compound  space group  system  method  remark  result
ordered InSe0.5S0.5  P63mc  -  HSE06@PBE  -  calculated band gap 1.22 eV
Hf2FeNi3  P63/mmc  -  PBE  -  formation energy -0.40 eV/atom
Ba2Sn3  Immm  (010) in-plane biaxial strain of +1.6%  PET-OMat-S (machine-learned potential)  -  volume 37.7 Å³/atom
InYAl4N6  Cm  -  MACE-MPA-0 (machine-learned potential)  -  shear modulus (Hill average) 63.21 GPa; Young's modulus (Hill average) 166.5 GPa
Sc5YN6  C2/m  -  MACE-MPA-0 (machine-learned potential)  without LO-TO splitting  highest zone-center phonon 645 cm-1
In2B2P3As  Pm  -  PET-OMat-S (machine-learned potential)  -  formation energy 0.22 eV/atom
ordered Ga0.5Al0.5Bi  P-4m2  using the GaAlSb2 cell parameters  r2SCAN+rVV10  -  bulk modulus 69 GPa
RuCoP3  P-4c2  -  PBE  -  formation energy -0.10 eV/atom
α-SrSi2  -  (111) in-plane biaxial strain of -1.5%  r²SCAN  without LO-TO splitting  highest zone-center phonon 431 cm-1
ZrTa3Nb4N8  P3m1  (0001) in-plane biaxial strain of +1%  PBE  -  volume 11.0 Å³/atom
CoCuAl3  I4mm  +2% equibiaxial strain in (001), other strain components zero  PBE  -  density of states within about 0.2 eV of the Fermi level 0.401 states/eV per atom; energy relative to the unstrained cell 9.038 meV/atom; mean in-plane stress, positive in tension 5.163 GPa
GeS  -  two-dimensional crystal  LDA  -  electron effective mass 0.17 m_e